Task: estimate the r2SCAN+rVV10 result for Rb3NpPu3S8 [R-3m].
Answer: principal component of the electric field gradient at the rubidium site -5.50 ×10²¹ V/m², Rb quadrupolar asymmetry parameter ηQ 0.40, abs(CQ) for Rb 17.8 MHz and position of the highest-frequency peak in the rubidium NQR spectrum 9.11 MHz

Q: What does r²SCAN give for Y3Rh2Ge4 [C2/m]?
A: The principal component of the electric field gradient at the rhodium site is 5.16 ×10²¹ V/m² and the Rh quadrupolar asymmetry parameter ηQ is 0.70.